First-principles data

- monoclinic ordered Ge₀.₅Si₂.₅N₄ (Pm), O substitutional on N (site 5 of 8), 1 in 16: GGA-PBEsol energy of substitution 0.95 eV
- TaMoS4 (P-6m2), Re substituting for Mo, 1 in 4: PBE+D3(BJ) energy of substitution 1.27 eV
- rhombohedral KNbO3 (R3m), Ta substituting for Nb, 1 in 9: r²SCAN energy of substitution -0.70 eV
- GeBi₂S₂Te₂, Se substitutional on S (6-fold site) in a sheet, 1 in 8: GGA-PBEsol energy of substitution 0.10 eV
- trigonal ordered In₀.₅Ga₀.₅S₀.₂₅Se₀.₇₅ (P3m1), Pb substitutional on Ga (next to 1 In and 3 Se), under +1% of biaxial strain in the (0001) plane (on the ordered crystal's own axes), 1 in 8: r2SCAN+rVV10 energy of substitution 1.46 eV
- cubic tin telluride, Ga substitutional on Sn, 1 in 16: GGA-PBE (remark: doubtful) energy of substitution -0.22 eV
- bismuth telluride (Bi₂Te₃), Sb substitutional on Te (6-fold site) in a sheet, 1 in 21: optB86b-vdW (remark: doubtful: it includes the strain energy of another functional's geometry) energy of substitution 1.33 eV
- trigonal LuYO₃ (P3m1), Ba substitutional on Lu, under +1% of biaxial strain in the (0001) plane, 1 in 6: GGA-PBEsol energy of substitution 5.80 eV
- KMgScN2 (P-4m2), Bi substituting for Mg, 1 in 8: GGA-PBE (remark: doubtful: it includes the strain energy of another functional's geometry) energy of substitution 3.20 eV
- monoclinic MoSi₅C₆ (Cm), P substitutional on C (site 6 of 6), 1 in 18: PET-OMAD-S (machine-learned potential) energy of substitution 0.12 eV
- cuprite (cuprous oxide), F substitutional on O, 1 in 8: LDA energy of substitution 1.73 eV
- rhombohedral ScGa₂AlO₆ (R3), In substitutional on Ga (site 2 of 2), 1 in 8: r²SCAN (remark: doubtful: it includes the strain energy of another functional's geometry) energy of substitution 1.13 eV